* TaPd (P4/nmm): MVS DOS within ~0.4 eV of E$_{F}$ 0.535 states/eV per atom
* Y$_{5}$SiSe$_{5}$ (C2/m, monoclinic), (100)-oriented surface, film 12.1 angstroms in thickness: HISS DOS within ~0.2 eV of E$_{F}$ 0.246 states/eV per atom
* TaNb$_{12}$Sb$_{3}$ (Pmmm, orthorhombic): N12 (remark: doubtful: the average over energy may be far from the value at the Fermi level itself, and can even change the other way) DOS within ~0.4 eV of E$_{F}$ 0.792 states/eV per atom
* Ta$_{2}$NbRu (Fm$\bar{3}$m, cubic), neutral ruthenium vacancy, 32-atom supercell, referenced to the pure elements: r2SCAN+SOC defect formation enthalpy ΔH$_{f}$ 5.11 eV
* Au$_{3}$SnBi$_{3}$ (R$\bar{3}$, rhombohedral): GGA-PBEsol V/N 25.5 Å3/atom
* Ni$_{3}$AuC (R$\bar{3}$m, rhombohedral): optPBE-vdW net magnetization 0.12 Bohr magnetons per atom
* TiSi2-type TiGe$_{2}$, (110)-oriented surface, film 6.5 angstroms in thickness: r²SCAN calculated band gap 0.00 eV; vs measured: bulk TiGe2 (Fddd): band gap = 0 eV (metallic, no gap)
* Zr$_{2}$AuAg (P4/mmm, tetragonal), (110)-oriented surface, film 6.5 angstroms in thickness: r²SCAN E$_{vac}$ − E$_{F}$ 3.75 eV
* KCuS (P6$_{3}$/mmc, hexagonal), neutral interstitial copper, 24-atom supercell, referenced to the pure elements: r2SCAN+D3(BJ) defect formation enthalpy ΔH$_{f}$ 3.10 eV
* Hf$_{2}$GaC (R$\bar{3}$m, rhombohedral), (11$\bar{2}$0)-oriented surface, film 9.8 angstroms in thickness: rev-vdW-DF2 (remark: doubtful: it includes the strain energy of another functional's geometry) surface energy per unit area 2.68 J/m2
* Mg3Zr2 (R-3m): GGA-PBEsol enthalpy of formation 0.03 eV atom⁻¹
* La$_{2}$Ir$_{2}$Ni (Immm, orthorhombic), (100)-oriented surface, film 6.4 angstroms in thickness: r²SCAN average nearest-neighbor distance 2.602 Å, z$_{max}$ − z$_{min}$ of the slab's atomic positions 4.776 Å, minimum interatomic distance 2.379 Å
* Pb$_{4}$SnS$_{5}$ (C2/m, monoclinic), (100)-oriented surface, film 12.0 angstroms in thickness: HISS+SOC calculated minimum direct band gap 1.413 eV
* InRhF$_{6}$ (C2/m, monoclinic): optB88-vdW (remark: doubtful) electron band mass 2.01 m0
* Al$_{6}$AsSb$_{5}$ (C2, monoclinic), (100)-oriented surface, film 19.3 angstroms in thickness: PBEsol+D3 VBM depth below vacuum 4.83 eV
* Ta$_{5}$W$_{4}$Cu (P4/mmm, tetragonal), (110)-oriented surface, film 6.8 angstroms in thickness: GGA-PBEsol surface energy per unit area 3.04 J/m2
* Zr$_{4}$MoIn$_{3}$ (P4/mmm, tetragonal): HSE DOS within ~0.4 eV of E$_{F}$ 0.509 states/eV per atom
* SrLaAgSTe2 (Cmcm), (010) surface, 14.4 Å film: HISS EA 2.37 eV
* Ni5AsTeSe (Cmcm): GAM (remark: doubtful: it includes the strain energy of another functional's geometry) enthalpy of formation -0.17 eV atom⁻¹
* Ti$_{2}$Ta$_{2}$Ru$_{3}$Cu (R3m, rhombohedral), neutral titanium vacancy (next to 3 Cu and 5 Ru), 32-atom supercell: r²SCAN average outward movement of the atoms coordinating the defect site -0.350 Å, greatest distance moved by any host atom 1.020 Å
* Hf$_{3}$Zr$_{3}$Ti$_{2}$N$_{8}$ (Cm, monoclinic), neutral nitrogen vacancy (next to 2 Hf, 2 Ti and 2 Zr), 48-atom supercell: GGA-PBEsol DOS within ~0.4 eV of E$_{F}$ 0.364 states/eV per atom
* Co$_{2}$PtNi$_{3}$ (Amm2, orthorhombic), (010)-oriented surface, film 6.4 angstroms in thickness: GGA-PBEsol net magnetization 1.06 Bohr magnetons per atom
* Mg2WPd9 (P4/mmm), Sn substituting for Mg, 1 in 8: HSE DOS within ~0.4 eV of E$_{F}$ 0.327 states/eV per atom
* LiN$_{3}$ (R$\bar{3}$m, rhombohedral), carbon-on-nitrogen substitution (1-fold site), 1/24 substitution: rSCAN net μ$_{spin}$ per cell 1 μB, largest local magnetic moment (spin contribution) 0.394 μB
* Cr$_{2}$Fe (Fmmm, orthorhombic), (001)-oriented surface, film 11.9 angstroms in thickness: PBEsol+DMFT maximum long-time d-shell magnetic moment in the paramagnetic phase 1.485 μB, largest equal-time local magnetic moment of any d shell 2.489 μB
* Ga3Al3PAs5 (Pm): HSE calculated widest gap in the density of states around E$_{F}$ 2.037 eV, calculated E$_{LUMO}$ − E$_{HOMO}$ 2.037 eV
* BaH2Cu3V2O10 (C2/m), S substituting for O (site 1 of 4), 1 in 20: r2SCAN+D3(BJ) (remark: not the ground state) net μ$_{spin}$ per cell 6 μB, largest local magnetic moment (spin contribution) 0.723 μB
* NbWSi$_{2}$C$_{4}$ (P3m1, trigonal), (11$\bar{2}$0)-oriented surface, film 4.7 angstroms in thickness: HISS E$_{vac}$ − E$_{F}$ 4.30 eV
* Ag$_{2}$Hg$_{6}$BiSbO$_{12}$ (R$\bar{3}$, rhombohedral): r²SCAN bulk modulus B 55 GPa
* Mg$_{5}$Pd$_{4}$Ni (P4/mmm, tetragonal), (110)-oriented surface, film 8.5 angstroms in thickness: GGA-PBEsol (remark: doubtful) DOS within ~0.2 eV of E$_{F}$ 0.397 states/eV per atom
* ZrCu$_{2}$Si$_{2}$ (I4/mmm, tetragonal), (100)-oriented surface, film 7.4 angstroms in thickness: r²SCAN average nearest-neighbor distance 2.403 Å, z$_{max}$ − z$_{min}$ of the slab's atomic positions 5.961 Å, minimum interatomic distance 2.298 Å
* Sc$_{3}$RuGa$_{2}$Al$_{3}$ (P$\bar{6}$2m, hexagonal), (10$\bar{1}$0)-oriented surface, film 17.2 angstroms in thickness: HSEsol E$_{vac}$ − E$_{F}$ 3.69 eV